Simulation summary

formula, symmetry, system, theory, remark, result
HgZn4S2Te3, "R3m, No. 160", "neutral Te_Hg, 40-atom cell, μi = μi(pure element)", r²SCAN+D4, -, defect formation enthalpy ΔHf 1.93 eV
YScInN3, "P2/m, No. 10", "P_N (next to 3 In, 1 Sc and 2 Y), substituted fraction x = 1/12", DFT (LDA), -, calculated largest eigenvalue gap in the neighborhood of the Fermi level 0.997 eV; calculated energy separation between the highest filled and lowest empty states 0.997 eV
Ag3In7Sn2, "P3m1, No. 156", -, DFT-PBEsol, -, density of states within about 0.4 eV of the Fermi energy 0.392 states/eV per atom
Al2B2N3As, "Cm, No. 8", -, DFT-PBEsol, -, ΔEf -0.60 eV/atom
cadmium cyanamide, "R-3m, No. 166", -, GW (G₀W₀@r²SCAN), -, calculated largest eigenvalue gap in the neighborhood of the Fermi level 3.893 eV; calculated energy separation between the highest filled and lowest empty states 3.893 eV
Mg2Cd4ZnSe7, R3m, "neutral Se vacancy (site 4 of 7), 42-atom cell", r²SCANh, -, calculated largest eigenvalue gap in the neighborhood of the Fermi level 1.890 eV; calculated energy separation between the highest filled and lowest empty states 1.890 eV
Mg2GaAl3O8, "R3m, No. 160", "F_O (next to 3 Al and 1 Mg), substituted fraction x = 1/32", vdW-DF2, doubtful: it includes the strain energy of another functional's geometry, ΔE_sub 1.14 eV
Y2SiMoO8, "C2, No. 5", "neutral F_i, cell size N_atoms = 24", HLE16, -, net spin magnetisation per cell 1 μB; largest on-site spin moment 0.333 μB
ScAu3O6, "P-1, No. 2", "P_O (site 2 of 3), x_P = 8.33%", r²SCAN+rVV10, -, net spin magnetisation per cell 1 μB; largest on-site spin moment 0.426 μB
Ag2HgSnS3Se, "Cm, No. 8", "Cl_S (site 1 of 2), substituted fraction x = 1/12", r²SCAN+D3(BJ)-ATM, -, calculated energy separation between the highest filled and lowest empty states 0.000 eV
Ti3AsN, "Cmcm, No. 63", "neutral Vac_As, cell size N_atoms = 30", DFT-r2SCAN, -, density of states within about 0.4 eV of the Fermi energy 0.558 states/eV per atom
Cu3P2O8, R3, "Si substituting for P (site 2 of 2), 1 in 4", HSEsol, not the ground state, calculated energy separation between the highest filled and lowest empty states 0.382 eV; net spin magnetisation per cell 5 μB; largest on-site spin moment 0.770 μB